compound	symmetry	case	method	remark	result
tetragonal CdY2Ag	P4/mmm, no. 123	+1.2% equibiaxial strain in (001)	optB86b-vdW	-	near-Fermi-level density of states (DOS, window half-width ≈ 0.2 eV) 0.966 states/eV per atom; average electron speed at the Fermi level 2.896 10⁵ m/s; strain-induced change in total energy 1.593 meV per atom; average in-plane normal stress (+ tensile, − compressive) 1.050 GPa
orthorhombic RhAgCu2	Pmm2, no. 25	-	DFT (r2SCAN)	-	calculated band gap 0.0 eV
hexagonal Hf2GeN	P6_3/mmc, no. 194	-	r2SCAN+rVV10	-	average volume per atom 15 A^3/atom
HfPt3S8	P-3m1	-	r2SCAN+rVV10	-	lowest zone-centre optic mode frequency (negative when imaginary) 21.48 cm⁻¹
orthorhombic ordered Mg0.25Cd0.5Zn0.25Te	Pmm2, no. 25	-	DD-r2SCANH	-	calculated band gap 2.5 eV
Li2MgHgN2	R3m	-	WC	doubtful: it includes the strain energy of another functional's geometry	heat of formation -0.2 eV/atom
rhombohedral Pb3MgS4	R-3m, no. 166	-	DFT (PBEsol)	-	shear modulus (VRH average) 31.84 GPa; VRH-averaged elastic modulus E 81.86 GPa; elastic tensor component C11 97.84 GPa; elastic tensor component C12 41.27 GPa; elastic tensor component C13 48.95 GPa
hexagonal ordered In0.25Al0.75S	P6_3mc, no. 186	-	HSE06+D3(BJ)	-	elastic tensor component C13 13.58 GPa; elastic tensor component C33 48.27 GPa; elastic tensor component C44 12.55 GPa; Poisson's ratio (Voigt–Reuss–Hill average) 0.252
tetragonal Li2TlPO4	I-42m, no. 121	-	HISS+SOC	-	lowest zone-centre optic mode frequency (negative when imaginary) 45.11 cm⁻¹
tetragonal BaCo2GeP	I4mm, no. 107	-	MACE-MPA-0 (machine-learned potential)	-	lowest zone-centre optic mode frequency (negative when imaginary) 89.47 cm⁻¹
cubic ScRhZn4	F-43m, no. 216	uniaxial strain ∥ [001]: +2.4%	hybrid DFT (HSE06)	-	calculated direct band gap 0.841 eV
tetragonal V2Ag3	I4/mmm, no. 139	-	DFT (r2SCAN)	-	near-Fermi-level density of states (DOS, window half-width ≈ 0.2 eV) 1.106 states/eV per atom
Ti2Pd2GeSi	R3m	+2.4% biaxial strain in the (0001) plane, other dimensions held	DFT (PBEsol)	-	strain-induced change in total energy 20.43 meV per atom; average in-plane normal stress (+ tensile, − compressive) 7.745 GPa
monoclinic W2OF8	C2/m, no. 12	+3.6% equibiaxial strain in (001)	DFT (LDA)	-	average volume per atom 15 A^3/atom
TaNiCo4	F-43m	-	DFT (LDA)	-	near-Fermi-level density of states (DOS, window half-width ≈ 0.2 eV) 1.834 states/eV per atom; DOS spin polarization near E_F -64.83 %; maximum site-projected spin moment 0.904 Bohr magnetons
Li2NaInI4	P2/m	-	DFT (r2SCAN)	-	static dielectric constant ε_0 23
tetragonal BaPtZn3	I4mm, no. 107	-	DFT (LDA)	-	average volume per atom 20 A^3/atom
LaMnCo2	R-3m	-	optB86b-vdW	-	near-Fermi-level density of states (DOS, window half-width ≈ 0.2 eV) 1.335 states/eV per atom; average electron speed at the Fermi level 2.124 10⁵ m/s; DOS spin polarization near E_F -51.94 %; maximum site-projected spin moment 2.536 Bohr magnetons
trigonal ordered Cs0.5Rb1.5KAs	P3m1, no. 156	at p = 2 GPa	DFT (r2SCAN)	-	unit-cell edge length a 5.680 Å; unit-cell parameter c 10.60 Å; volumetric mass density 3.462 g/cm^3; mean nearest-neighbour (NN) spacing 3.391 Å; shortest As–neighbor distance in the first coordination shell 3.279 Å; longest center-to-vertex distance in the As coordination polyhedron 3.743 Å
tetragonal FeRu3Al4	P4/mmm, no. 123	-	DFT (r2SCAN)	-	near-Fermi-level density of states (DOS, window half-width ≈ 0.2 eV) 0.528 states/eV per atom; DOS spin polarization near E_F -9.57 %; maximum site-projected spin moment 2.407 Bohr magnetons
tetragonal Mg4GeSe5	I4/m, no. 87	-	DFT (r2SCAN)	-	directional harmonic mean hole mass ⟨1/m_h*⟩⁻¹ 0.211 m_e
tetragonal Hf4CoAg	P4/mmm, no. 123	-	DFT (LDA)	-	heat of formation -0.2 eV/atom
rhombohedral InGeSb	R-3m, no. 166	-	DFT (PBEsol)	-	near-Fermi-level density of states (DOS, window half-width ≈ 0.2 eV) 0.190 states/eV per atom; shear modulus (VRH average) 18.75 GPa; VRH-averaged elastic modulus E 49.44 GPa; elastic tensor component C11 64.98 GPa; elastic tensor component C12 36.00 GPa; elastic tensor component C13 26.63 GPa
cubic Ba2MgSbO6	Fm-3m, no. 225	-	DFT (PBEsol)	without LO-TO splitting	maximum zone-center phonon frequency (no LO-TO splitting) 682 cm⁻¹